Calculated properties

When interstitial C in α-Al2O3 [R-3c] (charge +4, atom: Al with 5 O at 1.70 to 2.01 Å and 1 C at 2.18 Å, 2.2 Å from the defect) is calculated with r2SCAN (remark: metastable, as the same atoms form a lower defect), the Bader charge of Al (ground state) is 2.49 e and the change in the Bader charge of Al (from the perfect crystal) is -0.02 e.